{"formula": "monoclinic HfO2", "sg": "P2_1/c, monoclinic", "case": "In on the Hf site neighboring Lu on the Hf site, spin-polarized, total moment 1 μB at charge state -1 and 0 μB at charge state -2, not the lowest-energy structure but a metastable one at charge state -1", "xc": "DFT-HSE06", "remark": "one charge is never the lowest (negative U); the pair isn't bound at some charges", "configuration coordinate displacement ΔQ for the -1/-2 transition [amu^½ Å]": 3.37, "max. atomic displacement, -1/-2 [Å]": 0.16}